formula  symmetry  case  theory  remark  result
Im-3m Cs(100) on Fm-3m TiN(100)  -  -  r2SCAN+rVV10  -  work of separation 0.342 J/m²; shortest distance across 3.28 Å; contact potential -0.719 eV
δ-NbN (100) on top of tetragonal CuAl₂ (101), lattice match 2  -  -  r2SCAN+rVV10  -  work of separation 1.74 J/m²; shortest distance across 1.94 Å; contact potential -1.59 eV
Mn in Al at 850 K  -  -  DFT (r2SCAN)  -  free energy of segregation to grain boundaries -0.103 eV; segregation energy at the deepest site -0.162 eV; volume added per dissolved atom -4.15 Å³
Si (111) contacted by Lu₃Si₅  -  -  DFT (r2SCAN)  -  interface energy 0.314 J/m²
Pm-3m NiAl(110) on R-3m NaScO2(10-14)  -  -  r2SCAN+rVV10 with HSE06 band edges  this method failed a lab check: a barrier's change between two metals on one substrate  electron barrier 2.30 eV; hole barrier 3.49 eV
Mg on InAs(001)  -  -  DFT (r2SCAN)  -  interface energy -0.521 J/m²
Mo (110)/B-type pentoxide-type Nb₂O₅ (100)  -  -  r2SCAN+rVV10  -  spacing 1.39 Å
Fm-3m NaI(110) on P-4m2 HgCdTe2(100) [zincblende (110)], fit 4  -  -  r2SCAN+rVV10 with HSE06 band edges  -  valence offset (film less substrate) -1.68 eV; conduction offset (film less substrate) 2.35 eV
NiSi on CdSe(0001)  -  -  r2SCAN with HSE06 band edges  this method failed a lab check: a barrier's change between two contacts on one III–V crystal; this method failed a lab check: a barrier's change between two nitrides or other such compounds on Si or Ge  electron barrier -0.200 eV; hole barrier 1.62 eV
Hf₂TaN (hafnium tantalum nitride)  R3̄m  -  DFT (r2SCAN)  -  volume 16 Å³/atom
Y₃C₅ (yttrium carbide)  P4/mmm  -  DFT (r2SCAN)  -  net magnetic moment 0.0 μB/atom
rutile RuO₂ (100) on top of fcc Cu (100), lattice match 4  -  -  r2SCAN+rVV10  -  work of separation 1.96 J/m²; shortest distance across 1.94 Å; contact potential 1.17 eV
monolayer MoTe2 on Cu3Au(111)  -  -  r2SCAN+rVV10  -  unrelaxed work of separation 0.906 J/m²; spacing 2.65 Å; work function of the contact 4.94 eV; change of vacuum level on adding the sheet -0.724 eV
hexagonal Ti (0001) on top of orthorhombic PbO (100)  -  -  r2SCAN+rVV10  -  shortest distance across 1.80 Å; interface dipole 1.51 eV
TaNiB (tantalum nickel boride)  Pnma  (210)-oriented surface, nonmagnetic calculation  DFT (r2SCAN)  -  surface energy 3.1 J/m2
Tl2Ge2O7  P21/c  (100) surface  DFT (r2SCAN)  -  ionization energy 7.7 eV
hexagonal PdTe (101̄0) on rhombohedral CdCl₂ (0001)  -  -  r2SCAN+rVV10 with HSE06 band edges  this method failed a lab check: a barrier's change between two metals on one substrate  electron barrier 0.949 eV; hole barrier 3.91 eV
Pm-3m VTc(100) on Pm-3m BaSnO3(100)  -  -  r2SCAN+rVV10  -  shortest distance across 2.00 Å; interface dipole 0.640 eV
fcc Ag (100) on top of tetragonal MnAl (101)  -  -  r2SCAN+rVV10  -  work of separation 2.33 J/m²; shortest distance across 2.56 Å; contact potential -0.441 eV
rhombohedral MgB₉N (0001) on top of tetragonal InPS₄ (100)  -  -  r2SCAN+rVV10  -  work of separation 1.28 J/m²; shortest distance across 1.89 Å; interface dipole -0.799 eV
WS₂/W₀.₂₅Mo₀.₇₅Se₂ van der Waals heterostructure  -  -  r2SCAN+rVV10  -  binding energy 17.6 meV/Å²; spacing 3.51 Å; interface dipole 0.0105 eV
monoclinic Ta₂Se₃ (101̄) on top of trigonal La₂O₃ (0001)  -  -  r2SCAN+rVV10  -  shortest distance across 1.97 Å; interface dipole 1.01 eV
rock-salt MgO (100) on top of cubic InP (100)  -  -  r2SCAN+rVV10  -  work of separation 0.694 J/m²; shortest distance across 2.28 Å; interface dipole -1.21 eV
α-Ti₃AlC₂ (0001) on top of orthorhombic GeSe (100)  -  -  r2SCAN+rVV10  this method failed a lab check: work of separation  work of separation 3.10 J/m²